According to r²SCAN+D4, Cu2O2Sr (space group I41/amd) (uniaxial strain ∥ [001]: -2%) has a static dielectric constant ε_0 of 14.9.

At the DFT-r2SCAN level, zincblende BeSe (space group F-43m) (at p = 20 GPa) shows a static dielectric constant ε_0 of 6.8.

According to DFT-PBEsol, CaAl2Ga2O7 (space group P-1) has a static dielectric constant ε_0 of 11.0.

At the DFT-PBEsol level, K2MgGeS4 (space group I-42m) shows a static dielectric constant ε_0 of 8.1.